First-principles data

crystal & system & method & remark & nuclear quadrupole coupling constant C_Q of ¹⁷O [MHz] \\
\hline
InGaZnO$_4$ (amorphous) & O atom (bonded to 1 In, 1 Ga and 1 Zn; 2.83 Å from the defect) at interstitial H (charge -1; as H on metal; nearest metals Ga at 1.6 Å, Ga at 2.1 Å, Zn at 3.3 Å, In at 3.3 Å and Ga at 3.3 Å) & LAK on r2SCAN geometries & such values missed their lab check; a learned potential made the glass; usually not the lowest form at this charge & 3.24 \\